Computed values

Crystal; Space group; Theory; Result
rhombohedral MgHgZn3Se5; No. 160; PBEsol; theoretical bandgap 0.3 eV
orthorhombic HfZrPt2Ga4; No. 38; SCAN; density of states within about 0.4 eV of the Fermi energy 0.360 states/eV per atom